First-principles data

Crystal  System  Method  Remark  Result
reaction Ru(tmm)(CO)3* + O* → Ru(CO)3* + CH2C(CH2)CH2O* on Ru(0001)  tmm: trimethylenemethane  rev-vdW-DF2  this method puts whole depositions too far uphill  reaction energy (each species adsorbed separately) 0.05 eV
Al(CH₃)₂BrCl_ads → Al(CH₃)₂Cl_ads + Br_ads on aluminum-terminated Al₃Ti(110)  -  rev-vdW-DF2  this method puts whole depositions too far uphill; an adsorbate has partly split  reaction energy (each species adsorbed separately) 0.06 eV
amorphous LaAlO3  reaction La-O + HF → La-F + H-O of one molecule with one La-O bond, at one 2.59 Å bond picked as typical, with the attacked La bonded to 7 O, and the leaving O to 1 Al and 3 La at angles of 92°, 99° and 102° to the bond  r²SCAN+rVV10  this method missed its lab check on reaction energies; a learned potential made the glass; other bonds change too; the search is unsure in glasses with a metal; the molecule falls apart with no barrier  reaction energy (from the free gas and the empty glass, negative if favourable) -0.67 eV
bond scission of adsorbed AlH₃ that gives AlH₂* and H* on copper (111)  -  RPBE//rev-vdW-DF2  this method puts whole depositions too far uphill  reaction energy (each species adsorbed separately) -0.07 eV
reaction Ir(acac)3* → Ir(acac)2* + acac* on Al/Ir-terminated IrAl(110)  acac: acetylacetonate  r²SCAN+rVV10//rev-vdW-DF2  this method puts whole depositions too far uphill  reaction energy (each species adsorbed separately) -2.67 eV
NbF₂_ads → NbF_ads + F_ads on silicon-terminated NbSi₂(10-12)  -  RPBE//rev-vdW-DF2  this method puts whole depositions too far uphill; the surface itself rearranges  reaction energy (each species adsorbed separately) -0.41 eV
SiBrI₂_ads → SiBrI_ads + I_ads on silicon-terminated TaSi₂(10-12)  -  optB88-vdW//rev-vdW-DF2  not checked against measurements; the surface itself rearranges  reaction energy (each species adsorbed separately) -0.37 eV
reaction AlH(Me-amd)* → Al(Me-amd)* + H* on Al-terminated θ-CuAl2(001)  Me-amd: N,N'-dimethylacetamidinate  r²SCAN+rVV10//rev-vdW-DF2  this method puts whole depositions too far uphill  reaction energy (each species adsorbed separately) 0.36 eV
bare C54-TiSi2(001)  reaction HfCl4 → HfCl3* + Cl* at a full inhibitor layer of bis(dimethylamino)dimethylsilane (bound by SiMe2(NMe2)2 → SiC4H12N* + C2H6N*; 1.3 per nm²), 1.57 nm² cell  r²SCAN+rVV10  not checked against measurements; other bonds change too; the slab has a lower form  reaction energy (from the separated reactants to the adsorbed products) -3.11 eV
reaction ring-C6* → chain-C6* on Si-terminated PtSi(011) (axes b < a < c)  chain-C6: a chain of bare carbon atoms, ring-C6: a ring of bare carbon atoms  RPBE//rev-vdW-DF2  not checked against measurements  reaction energy (each species adsorbed separately) -1.61 eV
Si₂Cl₆* → SiCl₂SiCl₃* + Cl* on Co-precovered, Si-terminated CoSi₂(111) (2.7 Co/nm²)  1.12 nm² surface supercell  optB88-vdW//rev-vdW-DF2  not checked against measurements; an adsorbate has partly split  reaction energy (each species adsorbed separately) -1.60 eV
Cl-terminated Si₀.₅Ge₀.₅(100)-(2×1) (one Cl per dimer atom)  reaction Cl* + AsH3 → AsH2* + HCl, 1.22 nm² surface unit cell  rev-vdW-DF2//r²SCAN+rVV10  not checked against measurements; one random arrangement of the alloy  reaction energy (from the separated reactants to the adsorbed products) 0.26 eV; reaction energy (from the separated reactants to the separated products) 0.24 eV; desorption energy of the gaseous product -0.02 eV
clean Mo(110)  reaction MoCl5 → MoCl4* + Cl* at a full inhibitor layer of pentanenitrile (bound by BuCN → C5H8N* + ½ H2; 2.6 per nm²), 1.54 nm² surface unit cell  r²SCAN+rVV10  not checked against measurements; other bonds change too  reaction energy (from the separated reactants to the adsorbed products) -2.46 eV
amorphous SiO₂ surface bearing 4.1 OH groups per nm²  reaction O-H* + Ti(NMe2)4 → O-Ti(NMe2)3* + HNMe2 (Ti(NMe2)4 = tetrakis(dimethylamido)titanium) at a full inhibitor layer of acetic acid (bound by AcOH + OH* → C2H3O2* + H2O; 3.4 per nm²), less one molecule per cell,, 1.45 nm² surface unit cell  r²SCAN+rVV10  not checked against measurements; one patch of a glass that a learned potential made; the separated products may be too high; the slab has a lower form  reaction energy (from the separated reactants to the separated products) -0.98 eV
surface reaction CCCCC_ads → CCC_ads + C2_ads at the Al/Sc-terminated (111) surface of Al₃Sc  -  optB88-vdW//rev-vdW-DF2  not checked against measurements; the surface itself rearranges  reaction energy (each species adsorbed separately) -0.36 eV
reaction Co(EtCp)2* + H* → Co(EtCp)* + EtCpH* on Al/Co-terminated CoAl(110)  EtCpH: 1-ethylcyclopentadiene  rev-vdW-DF2  this method puts whole depositions too far uphill  reaction energy (each species adsorbed separately) -1.12 eV